Computed values

At the DFT-HSE06 level, Ag on Si's site in alpha-Si3N4 in P31c (on the 6c site with 4 N neighbours at a mean 1.74 Å) shows a distance between Ag and its nearest neighbor N in the -2 charge state of 2.04 angstrom, an off-center distance of the Ag dopant, charge state -2 of 0.22 angstrom, a distance between Ag and its nearest neighbor N in the -3 charge state of 2.07 angstrom and an off-center distance of the Ag dopant, charge state -3 of 0.68 angstrom.
According to PBEsol on rescaled r²SCAN geometries, a free-standing (100) nanofilm (thickness 1.15 nm) of cubic NZr in Fm-3m ([001] transport, 5 ML slab, 300 K) (remark: not checked against measurements) has a ballistic conductance per unit width of 14.3 G₀/nm, a G_ballistic/A of 0.972 ×10¹⁵ S/m², a ballistic conductance per unit area normalised by its bulk value of 0.918 and a conductivity normalised by its bulk value at the same constant τ of 0.803.
At the r²SCAN+rVV10 level, indium-doped bulk AlN in the graphite-like hexagonal phase (sheets held planar, 8.33% total doping on a cation basis, alternating doped and undoped sheets) (Al44In4N48 periodic cell, no epitaxial constraint, relaxed lattice) (remark: the same calculation in HSE06 missed its lab check) shows a calculated energy band gap (counting any defect levels) of 3.3 eV.
At the ωB97M-V/C-PCM//B3LYP-D4 level, the aqueous reaction H2O2 + Ge(OH)3(OSiH3) → Ge(OH)3(OOH) + SiH3(OH) (undissociated molecules at 1 mol/L in pure water, no explicit solvent) (remark: checked against only a few measurements) shows a free energy of reaction ΔGr (T = 25 °C) of 22.3 kJ/mol.